Calculations on a NbNiAl2(100) slab (I-4m2, #119) (slab thickness = 5.7 Å) with PBEsol yield a surface energy of 2.09 J/m².
Calculations on a (111)-oriented film of cobalt (~8 Å thick) with PBEsol yield a density of states within about 0.2 eV of the Fermi level of 0.781 states/eV per atom, a spin polarisation near the Fermi level of -61.93 % and a largest spin moment on one atom of 1.672 μB.
Calculations on a 2H-zinc selenide(10-10) slab (slab thickness = 6.9 Å) with HSEsol yield an electron affinity of 3.45 eV. Measurements on ZnSe (F-43m) find an electron affinity of 4.09 eV (300 K).
Calculations on an ordered Hf0.5Zr0.5Se2(010) slab (P2_1/m, #11) (slab thickness = 7.9 Å) with PBE yield an ionization potential of 5.21 eV.